4H-silicon carbide, neutral C vacancy (site 1 of 2), 32-atom cell, C-rich by DFT (LDA) (remark: doubtful: it includes the strain energy of another functional's geometry) -> formation enthalpy 4.19 eV
BiSbS<sub>3</sub> (space group P2<sub>1</sub>/m) by DFT (r2SCAN) (remark: doubtful) -> reciprocal of the direction-averaged inverse hole effective mass 0.404 m0